Computed values

GGA-PBEsol predicts that LuAu$_{3}$As$_{2}$ (space group C2/m) (at 5 gigapascals) has a maximum first-shell Lu–neighbour separation r$_{max}$ of 3.475 Å and a volumetric strain of -5.110 %. HSE06 hybrid DFT gives Sr$_{2}$LuBiO$_{6}$ (space group C2/m) (biaxial ε$_{∥}$ = +0.8%, (010) plane) a maximum first-shell Lu–neighbour separation r$_{max}$ of 2.232 Å and an out-of-plane strain normal to (010) of -0.539 %. r2SCAN meta-GGA predicts that M'-LuTaO$_{4}$ (biaxial ε$_{∥}$ = -1%, (100) plane) has a maximum first-shell Lu–neighbour separation r$_{max}$ of 2.486 Å and an out-of-plane strain normal to (100) of 0.622 %. r2SCAN+D3(BJ) predicts that Lu2Br5 (space group P21/m) (-1.5% uniaxial strain along [010]) has a maximum first-shell Lu–neighbour separation r$_{max}$ of 3.107 Å and an average Poisson strain of 0.518 %. HSE06 hybrid DFT gives LiLu$_{2}$NbO$_{6}$ (space group P2$_{1}$/c) (biaxial ε$_{∥}$ = +0.8%, (010) plane) a maximum first-shell Lu–neighbour separation r$_{max}$ of 2.783 Å and an out-of-plane strain normal to (010) of -0.475 %. r2SCAN meta-GGA predicts that LuFeGe$_{2}$ (space group Cmcm) (biaxial ε$_{∥}$ = -3%, (001) plane) has a maximum first-shell Lu–neighbour separation r$_{max}$ of 3.452 Å and an out-of-plane strain normal to (001) of 4.515 %. HSE06 hybrid DFT gives LuVPO (space group Pmma) (biaxial ε$_{∥}$ = +2%, (100) plane) a maximum first-shell Lu–neighbour separation r$_{max}$ of 2.138 Å and an out-of-plane strain normal to (100) of -0.996 %.